Calculated properties

(0001)-oriented β-Si₃N₄ with surface concentrations of 6.0 × 10¹⁴ NH₂/cm² and 6.0 × 10¹⁴ NH/cm², surface N atom (bonded to 2 H and Si, and to C of the adsorbate; donating an H bond to N; 0.1 Å above the adsorbate-free surface's top heavy atom) beside intact adsorbed CH2, at a coverage of 0.67/nm² | r2SCAN+rVV10 (remark: at best metastable, as a reacted form is lower) | bond length N-H 1.02 Å | bond length N-Si 1.82 Å | bond length N-C (to the adsorbate) 1.54 Å | hydrogen-bond length from H to its acceptor (donated to N) 2.11 Å
clean MgO(100), N atom (bonded to 2 H and C, and to Mg of the surface) of intact adsorbed aniline, at a coverage of 0.71/nm² | r2SCAN+rVV10 | bond length N-H 1.01 Å | bond length N-C 1.40 Å | bond length N-Mg (to the surface) 2.34 Å | height above the adsorbate-free surface's top heavy atom 2.4 Å
clean Ir(111) surface, N atom (bonded to H and 2 C, and to Ir of the surface) of intact adsorbed HNMe2, at a coverage of 0.98/nm² | r2SCAN+rVV10 | bond length N-H 1.02 Å | bond length N-C 1.48 Å | bond length N-Ir (to the surface) 2.18 Å | height above the adsorbate-free surface's top heavy atom 2.3 Å
2H-MoS2 (space group P63/mmc), N on S's site next to interstitial H, 2H polytype, at the measured lattice, charge 0, C3v symmetry | DFT-PBEsol | bond length N-H (at the defect) 1.030 Å
α-cristobalite SiO₂(101) surface with 4.9 single silanol groups per nm², N atom (in C9H27N3Sn; bonded to H, 2 C and Sn; donating an H bond to O) of reacted Sn(iPr)(NMe2)3 (turned into C9H27N3Sn (with H2 from the slab, on O)), at a coverage of 0.61/nm² | r2SCAN+rVV10 (remark: other products may be lower) | bond length N-H 1.07 Å | bond length N-C 1.48 Å | bond length N-Sn 2.20 Å | hydrogen-bond length from H to its acceptor (donated to O) 1.60 Å | height above the adsorbate-free surface's top heavy atom 1.7 Å
amorphous HfO2 with 6.7 OH per nm², N atom (bonded to H, C and N) of intact adsorbed 1,2,4-triazole, coverage 0.84 per nm² | r2SCAN+rVV10 (remark: one small patch, and a learned potential made the glass) | bond length N-H 1.02 Å | bond length N-C 1.34 Å | bond length N-N 1.35 Å | height above the adsorbate-free surface's top heavy atom -1.2 Å
amorphous InGaZnO4 with 6.9 OH per nm², N atom (bonded to 2 H and N; accepting an H bond from O) of intact adsorbed N2H4, coverage 0.86 per nm² | r2SCAN+rVV10 (remark: one small patch, and a learned potential made the glass; the surface is metastable, as it has a lower form) | bond length N-H 1.02 Å | bond length N-N 1.44 Å | hydrogen-bond length from H to its acceptor (accepted from O) 2.19 Å | height above the adsorbate-free surface's top heavy atom -1.1 Å
gaseous methylhydrazine (MeNHNH2), N atom (bonded to H, N and C), isolated molecule | r2SCAN+rVV10 | bond length N-H 1.01 Å | bond length N-N 1.43 Å | bond length N-C 1.45 Å
Ru(0001) slab with H adatoms in threefold fcc sites at full monolayer coverage, N atom (in C11H24HfN3, which has no bond to the surface; bonded to H, 2 C and Hf) of reacted HfCp(NMe2)3 (turned into C11H24HfN3 (with H from the slab, with no bond to the surface)), at a coverage of 0.99/nm² | r2SCAN+rVV10 (remark: other products may be lower) | bond length N-H 1.04 Å | bond length N-C 1.49 Å | bond length N-Hf 2.31 Å | height above the adsorbate-free surface's top heavy atom 3.4 Å
(101̄0) surface of AlN with one NH₂ group bound to each outermost aluminum atom and one hydrogen atom to each outermost nitrogen atom, surface N atom (bonded to 2 H and Al, and to Al of the adsorbate; donating 2 H bonds to N; level with the adsorbate-free surface's top heavy atom) beside the adsorbed product of the step N-AlMe2* + NH3 → N-AlMe(NH2)* + CH4 (earlier: AlMe3 monomer binds at N-H and loses Me as CH4), at a coverage of 1.08/nm² | r2SCAN+rVV10 (remark: the product may have lower forms) | bond length N-H 1.02 Å | bond length N-Al 1.88 Å | bond length N-Al (to the adsorbate) 1.94 Å | shortest hydrogen-bond length from H to its acceptor (donated to N) 2.16 Å
amorphous Al2O3 with 7.2 F per nm², N atom (bonded to 3 H, and to Al of the surface) of intact adsorbed NH3, coverage 0.90 per nm² | r2SCAN+rVV10 (remark: one small patch, and a learned potential made the glass; the surface is metastable, as it has a lower form; a bond of the surface opens) | bond length N-H 1.02 Å | bond length N-Al (to the surface) 2.00 Å | height above the adsorbate-free surface's top heavy atom 0.3 Å